{"formula": "vacancy-ordered double perovskite Cs2HfBr6", "sg": "Fm-3m", "xc": "r2SCAN+rVV10", "magnetic moment per atom [μB per atom]": 0.00}